Calculated properties

HgCd2MgSe4 [I-42m], antimony substitutional on mercury (SbHg), site fraction 1/5; DFT-r2SCAN; a: 6.161 Å; unit-cell parameter c: 12.11 Å